Computed values

According to r²SCAN, RuAgLaO4 [Pmc2_1] (spin polarisation off) has a density of 7.17 g/cc, a cohesive energy per atom of 5.34 eV atom⁻¹ and an electronic density of states at the Fermi level N(E_F) of 0.526 per eV per atom. According to r2SCAN+rVV10, AlV2As3 [C2] has a density of 5.30 g/cc, a formation energy with respect to competing phases of 59 meV atom⁻¹, a cohesive energy per atom of 4.39 eV atom⁻¹ and an electronic density of states at the Fermi level N(E_F) of 0.16 per eV per atom. In experiments on CuN3 (I41/a), the density is 3.26 g/cm³ (293 K). According to r2SCAN+rVV10, CuN3 [I41/amd] has a density of 3.85 g/cc, a formation energy with respect to competing phases of 598 meV atom⁻¹ and a cohesive energy per atom of 4.07 eV atom⁻¹. At the r²SCAN level, Mo2Ta2SrBa3O12 [Pn-3m] shows a density of 7.59 g/cc, a formation energy with respect to competing phases of 8 meV atom⁻¹ and a cohesive energy per atom of 6.44 eV atom⁻¹. According to r²SCAN, Tc7SiO24 [Pm-3m] has a density of 4.50 g/cc, a formation energy with respect to competing phases of 130 meV atom⁻¹, a cohesive energy per atom of 5.08 eV atom⁻¹ and an electronic density of states at the Fermi level N(E_F) of 0.22 per eV per atom. At the r²SCAN level, Nb5MoSb2 [I4/mcm] shows a density of 8.91 g/cc, a formation energy with respect to competing phases of 214 meV atom⁻¹, a cohesive energy per atom of 5.47 eV atom⁻¹ and an electronic density of states at the Fermi level N(E_F) of 1.01 per eV per atom. According to r²SCAN, SrBaI4 [P2_1/m] has a density of 4.85 g/cc, a formation energy with respect to competing phases of 20 meV atom⁻¹ and a cohesive energy per atom of 3.48 eV atom⁻¹. At the r²SCAN level, MnFe2Ir [Amm2] shows a density of 11.23 g/cc, a formation energy with respect to competing phases of 102 meV atom⁻¹, a cohesive energy per atom of 5.06 eV atom⁻¹ and an electronic density of states at the Fermi level N(E_F) of 0.33 per eV per atom. At the PBEsol level, Zn5AgCo4 [P4/mmm] shows a density of 9.21 g/cc, a formation energy with respect to competing phases of 79 meV atom⁻¹ and an electronic density of states at the Fermi level N(E_F) of 1.23 per eV per atom. According to r²SCAN, YSr2SbO6 [P2_1/c] has a density of 5.69 g/cc, a formation energy with respect to competing phases of -72 meV atom⁻¹ and a cohesive energy per atom of 5.67 eV atom⁻¹. At the r²SCAN level, PtAu2MoO6 [Cmc21] shows a density of 9.97 g/cc, a formation energy with respect to competing phases of 94 meV atom⁻¹ and a cohesive energy per atom of 4.47 eV atom⁻¹. According to r²SCAN, VPd2Ge3 [Pnma] (no spin) has a density of 8.52 g/cc, a cohesive energy per atom of 4.39 eV atom⁻¹ and an electronic density of states at the Fermi level N(E_F) of 0.253 per eV per atom. At the r²SCAN level, Ba3ScInN4 [Pmm2] shows a density of 4.94 g/cc, a formation energy with respect to competing phases of 178 meV atom⁻¹, a cohesive energy per atom of 4.34 eV atom⁻¹ and an electronic density of states at the Fermi level N(E_F) of 0.30 per eV per atom. At the r2SCAN+rVV10 level, HfSiF8 [P4_2/m] shows a density of 4.05 g/cc, a formation energy with respect to competing phases of 73 meV atom⁻¹ and a cohesive energy per atom of 5.55 eV atom⁻¹. At the r2SCAN+U+rVV10 level, YBiCoO6 [Pbcn] shows a density of 6.80 g/cc and a formation energy with respect to competing phases of 62 meV atom⁻¹. At the r²SCAN level, LuGdO3 [Pnma] shows a density of 9.19 g/cc, a formation energy with respect to competing phases of 46 meV atom⁻¹ and a cohesive energy per atom of 7.12 eV atom⁻¹. At the r²SCAN level, Ir2Ni2Ba3RbO12 [P-6m2] shows a density of 7.28 g/cc, a formation energy with respect to competing phases of 26 meV atom⁻¹, a cohesive energy per atom of 4.95 eV atom⁻¹ and an electronic density of states at the Fermi level N(E_F) of 0.23 per eV per atom. According to r2SCAN+rVV10, TiHfSe3 [P2_1/m] has a density of 6.89 g/cc, a cohesive energy per atom of 5.38 eV atom⁻¹ and an electronic density of states at the Fermi level N(E_F) of 0.267 per eV per atom. At the r2SCAN+U level, Mo8Hf3MnO32 [R-3m] shows a density of 2.84 g/cc and a formation energy with respect to competing phases of 66 meV atom⁻¹. At the r2SCAN+U level, CoRh3O6 [R-3m] shows a density of 7.13 g/cc, a formation energy with respect to competing phases of 24 meV atom⁻¹ and an electronic density of states at the Fermi level N(E_F) of 0.09 per eV per atom. At the r2SCAN+rVV10 level, Y4FeAs4O [P21/m] shows a density of 5.54 g/cc, a formation energy with respect to competing phases of 82 meV atom⁻¹, a cohesive energy per atom of 5.55 eV atom⁻¹ and an electronic density of states at the Fermi level N(E_F) of 0.15 per eV per atom. According to r²SCAN, CuCo6P4 [P-6m2] has a density of 7.52 g/cc, a formation energy with respect to competing phases of 19 meV atom⁻¹, a cohesive energy per atom of 4.58 eV atom⁻¹ and an electronic density of states at the Fermi level N(E_F) of 0.22 per eV per atom. According to r2SCAN+U+rVV10, VO7N2 [I4/mcm] has a density of 2.40 g/cc and a formation energy with respect to competing phases of 119 meV atom⁻¹. According to r²SCAN, SrSi6 [Cmcm] has a density of 3.16 g/cc, a formation energy with respect to competing phases of 107 meV atom⁻¹, a cohesive energy per atom of 4.33 eV atom⁻¹ and an electronic density of states at the Fermi level N(E_F) of 0.24 per eV per atom. According to r2SCAN+rVV10, VFe3S4 [P6_3mc] has a density of 4.88 g/cc, a formation energy with respect to competing phases of 10 meV atom⁻¹ and a cohesive energy per atom of 4.73 eV atom⁻¹. In experiments on NiF2 (P42/mnm), the density is 4.72 g/cm³ (pycnometry in benzene). At the r2SCAN+U level, NiF2 [Pbcn] shows a density of 4.89 g/cc.